Calculated properties

Q: What does DFT-PBEsol give for K1 La1 O2 [R3̄m, #166]?
A: The length of lattice vector a is 3.691 Å and the c-axis lattice parameter is 18.50 Å.
When K1 La1 O2 (R-3m) is measured, a = 3.7, c = 18.71 Å (α-NaFeO2 type, X-ray powder diffraction).

Task: estimate the PBE0@PBE result for the (001) surface of orthorhombic BaBr2 [Pnma] (14.8 Å film).
Answer: calculated direct band gap 6.316 eV

Task: estimate the WC result for a neutral vacancy on the tellurium sublattice (V_Te) (next to 3 Ge and 3 Sb) in a sheet of Ge1 Sb2 Te4 (supercell size: 28 atoms) (remark: doubtful).
Answer: electron affinity χ 4.04 eV

Q: What does DFT-PBE give for nickel substituting for platinum (Ni_Pt) in Ag1 Pt1 [P6̄m2, #187] (8.33% Ni doping)?
A: The DOS within ~0.4 eV of EF is 0.553 states/eV per atom.

Q: What does PW91 give for a (110) film of Re1 Rh1 (approx. thickness: 10 Å, orientation: {100} (parent cubic basis))?
A: The work function Φ is 4.93 eV.

Task: estimate the SCAN result for the (110) surface of chalcopyrite CdSnAs2 [I-42d] (8.6 Å film).
Answer: calculated direct band gap 0.903 eV
Experimentally, bulk CdSnAs2 (chalcopyrite, I-42d) has a band gap of 0.26 eV.

Q: What does DFT-PBEsol give for tungsten substituting for tantalum (W_Ta) in Co6 Mo1 Ta1 [P4/mmm, #123] (substituted fraction x = 1/4)?
A: The DOS within ~0.4 eV of EF is 0.908 states/eV per atom.

Task: estimate the DFT-PBEsol result for In1 O3 V1 [R3̄, #148].
Answer: effective mass of electrons 3.10 m₀